DFT results

Formula & Space group & System & Theory & Remark & Result \\
\hline
CaTiS3O12 & R3c, No. 161 & hole-type charge carriers & r2SCAN + spin-orbit coupling & The holes are so heavy that they may hop rather than move in bands, which the calculation assumes & Seebeck coefficient (1e+18 cm⁻³ doping, 900 K) 827 μV/K; Seebeck coefficient (1e+19 cm⁻³ doping, 900 K) 628 μV/K; Seebeck coefficient (1e+20 cm⁻³ doping, 900 K) 430 μV/K; Seebeck coefficient (1e+21 cm⁻³ doping, 900 K) 230 μV/K \\
monoclinic ZrO2 & P21/c, No. 14 & hole-type charge carriers & r2SCAN + spin-orbit coupling & - & Seebeck coefficient (1e+18 cm⁻³ doping, 900 K) 792 μV/K; Seebeck coefficient (1e+19 cm⁻³ doping, 900 K) 594 μV/K; Seebeck coefficient (1e+20 cm⁻³ doping, 900 K) 396 μV/K; Seebeck coefficient (1e+21 cm⁻³ doping, 900 K) 199 μV/K \\
NdScO3 & Pnma & holes & r2SCAN + spin-orbit coupling & - & Seebeck coefficient (1e+18 cm⁻³ doping, 900 K) 848 μV/K; Seebeck coefficient (1e+19 cm⁻³ doping, 900 K) 650 μV/K; Seebeck coefficient (1e+20 cm⁻³ doping, 900 K) 452 μV/K; Seebeck coefficient (1e+21 cm⁻³ doping, 900 K) 256 μV/K \\
rocksalt NaF & - & electron transport & HSE06 + spin-orbit coupling & - & Seebeck coefficient (1e+18 cm⁻³ doping, 900 K) -563 μV/K; Seebeck coefficient (1e+19 cm⁻³ doping, 900 K) -366 μV/K; Seebeck coefficient (1e+20 cm⁻³ doping, 900 K) -180 μV/K \\
PbSbF7 & P-1, No. 2 & electron transport & HSE06 + spin-orbit coupling & - & Seebeck coefficient (1e+18 cm⁻³ doping, 900 K) -666 μV/K; Seebeck coefficient (1e+19 cm⁻³ doping, 900 K) -468 μV/K; Seebeck coefficient (1e+20 cm⁻³ doping, 900 K) -272 μV/K; Seebeck coefficient (1e+21 cm⁻³ doping, 900 K) -92 μV/K \\
AgTlS & Pnma, No. 62 & electron transport & r2SCAN + spin-orbit coupling & The undoped crystal's own electrons and holes change the coefficient by 10 μV/K or more up to 10¹⁸ per cm³ at 600 K and up to 10¹⁹ at 900 K, and the second set's often at heavier doping and lower temperature too. Those values hang on the gap, and on giving electrons and holes the same relaxation time. r2SCAN usually makes a gap too narrow. HSE06 gives these bands a gap of 0.98 eV & Seebeck coefficient (1e+18 cm⁻³ doping, 900 K) -158 μV/K; Seebeck coefficient (1e+19 cm⁻³ doping, 900 K) -309 μV/K; Seebeck coefficient (1e+20 cm⁻³ doping, 900 K) -166 μV/K; Seebeck coefficient (1e+21 cm⁻³ doping, 900 K) -97 μV/K \\
CaSc2Se4 & P2/m & electrons & r2SCAN + spin-orbit coupling & The undoped crystal's own electrons and holes change the coefficient by 10 μV/K or more up to 10¹⁸ per cm³ at 900 K, and the second set's often at heavier doping and lower temperature too. Those values hang on the gap, and on giving electrons and holes the same relaxation time. r2SCAN usually makes a gap too narrow. HSE06 gives these bands a gap of 1.42 eV & Seebeck coefficient (1e+18 cm⁻³ doping, 900 K) -571 μV/K; Seebeck coefficient (1e+19 cm⁻³ doping, 900 K) -449 μV/K; Seebeck coefficient (1e+20 cm⁻³ doping, 900 K) -260 μV/K; Seebeck coefficient (1e+21 cm⁻³ doping, 900 K) -108 μV/K \\
β-Li2SO4 & - & electron transport & HSE06 + spin-orbit coupling & - & Seebeck coefficient (1e+18 cm⁻³ doping, 900 K) -578 μV/K; Seebeck coefficient (1e+19 cm⁻³ doping, 900 K) -380 μV/K; Seebeck coefficient (1e+20 cm⁻³ doping, 900 K) -192 μV/K \\
HgAg2SiSe2S2 & Fmm2, No. 42 & hole-type charge carriers & HSE06 + spin-orbit coupling & - & Seebeck coefficient (1e+18 cm⁻³ doping, 900 K) 669 μV/K; Seebeck coefficient (1e+19 cm⁻³ doping, 900 K) 493 μV/K; Seebeck coefficient (1e+20 cm⁻³ doping, 900 K) 299 μV/K; Seebeck coefficient (1e+21 cm⁻³ doping, 900 K) 130 μV/K \\
C6H3Li2N3O7 & P21, No. 4 & electron transport & HSE06 + spin-orbit coupling & - & Seebeck coefficient (1e+18 cm⁻³ doping, 900 K) -774 μV/K; Seebeck coefficient (1e+19 cm⁻³ doping, 900 K) -576 μV/K; Seebeck coefficient (1e+20 cm⁻³ doping, 900 K) -378 μV/K; Seebeck coefficient (1e+21 cm⁻³ doping, 900 K) -179 μV/K \\
TiZr2Mg3N6 & C2/m, No. 12 & hole-type charge carriers & HSE06 + spin-orbit coupling & - & Seebeck coefficient (1e+18 cm⁻³ doping, 900 K) 740 μV/K; Seebeck coefficient (1e+19 cm⁻³ doping, 900 K) 542 μV/K; Seebeck coefficient (1e+20 cm⁻³ doping, 900 K) 347 μV/K; Seebeck coefficient (1e+21 cm⁻³ doping, 900 K) 167 μV/K \\
TlCuHfSe3 & Cmcm & electrons & HSE06 + spin-orbit coupling & - & Seebeck coefficient (1e+18 cm⁻³ doping, 900 K) -714 μV/K; Seebeck coefficient (1e+19 cm⁻³ doping, 900 K) -538 μV/K; Seebeck coefficient (1e+20 cm⁻³ doping, 900 K) -341 μV/K; Seebeck coefficient (1e+21 cm⁻³ doping, 900 K) -144 μV/K \\
ordered ZnTe0.8S0.2 & Imm2, No. 44 & hole-type charge carriers & r2SCAN + spin-orbit coupling & - & Seebeck coefficient (1e+18 cm⁻³ doping, 900 K) 578 μV/K; Seebeck coefficient (1e+19 cm⁻³ doping, 900 K) 380 μV/K; Seebeck coefficient (1e+20 cm⁻³ doping, 900 K) 192 μV/K; Seebeck coefficient (1e+21 cm⁻³ doping, 900 K) 80 μV/K \\
Ir2SrP2 & P3221, No. 154 & electron transport & r2SCAN + spin-orbit coupling & The undoped crystal's own electrons and holes change the coefficient by 10 μV/K or more up to 10¹⁸ per cm³ at 300 K, up to 10²⁰ at 600 K and up to 10²⁰ at 900 K, and the second set's often at heavier doping and lower temperature too. Those values hang on the gap, and on giving electrons and holes the same relaxation time. r2SCAN usually makes a gap too narrow. HSE06 gives these bands a gap of 0.51 eV & Seebeck coefficient (1e+18 cm⁻³ doping, 900 K) -56 μV/K; Seebeck coefficient (1e+19 cm⁻³ doping, 900 K) -67 μV/K; Seebeck coefficient (1e+20 cm⁻³ doping, 900 K) -157 μV/K; Seebeck coefficient (1e+21 cm⁻³ doping, 900 K) -152 μV/K \\
YLaO3 & Ibca, No. 73 & hole-type charge carriers & r2SCAN + spin-orbit coupling & The holes are so heavy that they may hop rather than move in bands, which the calculation assumes & Seebeck coefficient (1e+18 cm⁻³ doping, 900 K) 847 μV/K; Seebeck coefficient (1e+19 cm⁻³ doping, 900 K) 648 μV/K; Seebeck coefficient (1e+20 cm⁻³ doping, 900 K) 450 μV/K; Seebeck coefficient (1e+21 cm⁻³ doping, 900 K) 254 μV/K \\
AlGaZnSe4 & I-4, No. 82 & electron transport & HSE06 + spin-orbit coupling & - & Seebeck coefficient (1e+18 cm⁻³ doping, 900 K) -439 μV/K; Seebeck coefficient (1e+19 cm⁻³ doping, 900 K) -250 μV/K; Seebeck coefficient (1e+20 cm⁻³ doping, 900 K) -122 μV/K \\